Computed values

| formula | space group | case | functional | remark | result |
|---|---|---|---|---|---|
| In2Al3GaN6 | Cm | - | PBEsol+D3(BJ) | doubtful | hole eff. mass (directional harmonic avg.) 0.526 m_e |
| SnPb2S3 | I4/mmm | (110) surface, 11.9 Å film | r2SCAN | - | CBM depth below vacuum 3.07 eV |
| ordered Mg0.5Zn0.5O(11-20) | R-3m | slab thickness = 9.1 Å | LDA | - | E_vac − E_VBM 5.20 eV |
| NbMo2 | Fmmm | (100) surface, 4.8 Å film | PBEsol | - | mean nearest-neighbor separation 2.516 angstrom; slab thickness between the outermost nuclei 3.010 angstrom; shortest interatomic distance 2.466 angstrom |
| covellite copper(II) sulfide | P6_3/mmc | neutral sulfur vacancy (VS) (5-fold site), supercell of 36 atoms | r2SCAN | - | electronic DOS in a window of about ±0.4 eV centered on the Fermi energy 0.366 states/eV per atom |
| cubic boron arsenide(110) | F-43m | slab thickness = 8.4 Å | PBEsol | - | E_vac − E_VBM 5.20 eV |
| In2AlP3 | I-4m2 | - | LAK | - | calculated minimum direct band gap 2.416 eV |
| LaAgHf2O6 | Pmn21 | neutral Ag vacancy, 40-atom cell | PBE | - | calculated maximum bandgap in the neighbourhood of the Fermi energy 3.021 eV; calculated HOMO-LUMO energy gap ΔEHL 0.000 eV |